[r2SCAN+rVV10//rev-vdW-DF2] the reaction CHCCHCC* → CCCHCC* + H* on Al/Co-terminated CoAl(110) precovered with 3.3 I per nm², 0.91 nm² cell (remark: not checked against measurements; the slab's lower magnetic state isn't used): ΔrE for separately adsorbed species = 0.16 eV
[RPBE//r2SCAN+rVV10] fluorinated α-Al2O3(0001), with 15.3 F per nm², ligand transfer F* + Si(CH3)3(OCH3) → OCH3* + SiF(CH3)3, which hands OCH3 to a top Al atom (originally bonded to 3 O and 3 F), 1.37 nm² cell (remark: not checked against measurements; a surface atom is also pulled from its site): energy change from the separated reactants to the products as adsorbed, desorption not included = 1.44 eV
[r2SCAN+rVV10] clean InAs(111)B-(2×2) surface, reaction AsH3(g) → AsH2* + H* (dissociative adsorption) at two atoms of one trimer (bare As and bare As), 1.92 nm² slab cell (remark: not checked against measurements; other bonds change too): reaction energy relative to the separated reactants = 1.07 eV
[RPBE//rev-vdW-DF2] HI(ads) → H(ads) + I(ads) over Mo(110) at 3.6 nm⁻² PF₃ precoverage, simulation cell of 1.12 nm² in the surface plane (remark: not checked against measurements): ΔrE for separately adsorbed species = -2.42 eV